- V_O + H near the interface of a-HfO2 on a-InGaZn4O7, 6.7 Å into the amorphous InGaZn4O7 from interface 1: TASK (remark: one site in one model; the glass itself may hold the carrier; the passivant doesn't stay bonded at the defect; includes a wider rearrangement of the stack; its depth differs with its charge; the same calculation in HSE06 missed its lab check) Et − Ev (+3/+1), a-InGaZn4O7 1.95 eV
- vacant O site with 2 N occupying 2 adjacent O sites, near the amorphous Al2O3/amorphous InGaZn4O7 interface, 0.2 Å into the amorphous Al2O3 from interface 1: HISS (remark: one site in one model; one charge is only metastable; the glass itself may hold the carrier; includes a wider rearrangement of the stack; the same calculation in HSE06 missed its lab check) Et − Ev (0/-1), a-InGaZn4O7 3.89 eV, Et − Ev (0/-2), a-InGaZn4O7 3.90 eV, Et − Ev (-1/-2), a-InGaZn4O7 3.91 eV